Within WC, triclinic CoNiPt$_2$ [No. 2] (remark: doubtful: it includes the strain energy of another functional's geometry) is found to have an energy relative to the composition-weighted average of NiPt and CoPt in their C2/m forms of -2.694 meV/atom.